At the rev-vdW-DF2 level, the surface reaction CH2CC(a) → CH2(a) + C2(a) on Si-terminated MnP-structured RhSi(011) (axes b < a < c) (remark: not checked against measurements) shows an energy change of the surface reaction, each species adsorbed on its own of 0.74 eV.

According to PBE0-D3(BJ) on r2SCAN+rVV10 geometries, the reaction Si-C + H2O → Si-OH + H-C of one molecule with one Si-C bond in OSG (SiCOH) with a Si-CH2-Si to Si-O-Si ratio of 1:3 (Si32C16O48H32 cell) (scission of one 1.84 Å bond chosen for its low-lying transition state, with 2 O and 2 C around the attacked silicon and 2 H and 2 Si around the leaving carbon, whose other bonds lie 105°, 113° and 122° from it) (remark: the same calculation in r2SCAN+rVV10 missed its lab check on reaction energies; the glass is a bond-switching model) has a reaction energy relative to the gas-phase molecule and the pristine glass (negative = exothermic) of -0.49 eV.